Formula, Space group, System, Method, Remark, CBM depth below vacuum [eV]
(11-20)-oriented hexagonal Ca2Cu2PAs surface, P-6m2, slab thickness = 8.1 Å, N12-SX, -, 2.44
(001)-oriented orthorhombic SrPtH4 surface, Immm, slab thickness = 3.5 Å, DFT (r2SCAN), -, 3.89
(11-20)-oriented rhombohedral KScS2 surface, R-3m, slab thickness = 7.6 Å, DFT-LDA, -, 2.77
(110)-oriented tetragonal BaGeP2 surface, I-42d, slab thickness = 15.2 Å, r2SCAN+SOC, -, 2.83
(010)-oriented orthorhombic ScNbCo2Sb2 surface, Pmn2_1, slab thickness = 8.4 Å, r2SCAN+rVV10, -, 4.23
(010)-oriented monoclinic Y2Cu2O5 surface, C2/m, slab thickness = 7.8 Å, hybrid DFT (HSE06), -, 4.22
orthorhombic titanium dichloride (TiCl2), Fmm2, "nanosheet, 1 layer thick", MS1, -, 3.14
(100)-oriented tetragonal B5N4P surface, I-4, slab thickness = 12.1 Å, DFT-LDA, -, 4.65
(100)-oriented orthorhombic MgCdS2 surface, Pna2_1, slab thickness = 3.5 Å, SCAN, -, 3.10
(010)-oriented monoclinic AgInSTe surface, Cc, slab thickness = 13.0 Å, hybrid DFT (HSE06), -, 4.18
(10-10)-oriented trigonal Cs2PbF6 surface, P-3m1, slab thickness = 11.1 Å, HISS+SOC, -, 2.66
NaAlP2Se6, -, "As(P) in a sheet, 12.5% As-doped", DFT (r2SCAN), -, 4.03
(11-20)-oriented rhombohedral CdGaAsS surface, R3m, slab thickness = 4.0 Å, MS-B86bl, -, 3.15
Sc2O2ClBr, Pmm2, "sheet, 2 layers", rVV10, doubtful, 4.40
tetragonal CaFAt, P4/nmm, "nanosheet, 2 ML", vdW-DF2, -, 2.94
(11-20)-oriented trigonal InGaAlAs3 surface, P3m1, slab thickness = 8.2 Å, MGGAC, -, 4.00
tetragonal PH4I, P4/nmm, "nanosheet, 1 layer thick", rVV10, -, 2.46
CrSbS3, Pnma, "(001) surface, 6.3 Å film", HSE12, -, 3.53
MgBiS2Br, -, "(100) film, about 13 Å thick (on the ordered crystal's own axes), with La for the outermost Bi", MS-PBEl, -, 1.75
(11-20)-oriented rhombohedral Cd2Zn3S2Te3 surface, R3m, slab thickness = 4.2 Å, DFT (PBEsol), -, 3.36
In2Po5, C2/m, "sheet, 1 layer", r2SCAN+D4, -, 3.63
(100)-oriented tetragonal InGa4P5 surface, I-4m2, slab thickness = 7.8 Å, hybrid DFT (HSE06), -, 3.86
(110)-oriented tetragonal Al2GeS surface, I-42d, slab thickness = 3.9 Å, hybrid DFT (HSE06), -, 3.48
(010)-oriented monoclinic SrHOBr surface, C2/m, slab thickness = 4.2 Å, r2SCAN+D3(BJ), -, 1.48
(11-20)-oriented rhombohedral Cs2K2CdP2 surface, R-3m, slab thickness = 11.5 Å, hybrid DFT (HSE06), -, 1.76
(010)-oriented monoclinic Na2HOBr surface, P2_1/m, slab thickness = 5.6 Å, r2SCAN+D4, -, 1.60
(010)-oriented monoclinic BeZnS2 surface, Cm, slab thickness = 3.6 Å, HISS, -, 2.28
AgBiF4, I41md, "(110) surface, 10.8 Å film", hybrid DFT (HSE06), -, 3.20
TiRhAs, -, "(110) thin film, with a thickness of about 8 Å, orientation given in the ordered crystal's own axes", DFT (r2SCAN), -, 3.99
tetragonal zinc tantalate (ZnTa2O6), P4_2/mnm, "(001) facet, slab thickness = 4.6 Å", hybrid DFT (HSE06), -, 6.71
monoclinic lanthanum dititanate (La2Ti2O7), C2/m, "(110) facet, slab thickness = 17.3 Å", vdW-DF2, -, 2.83
(100)-oriented tetragonal Cs2CuAuI6 surface, I4/mmm, slab thickness = 16.1 Å, hybrid DFT (HSE06), -, 4.79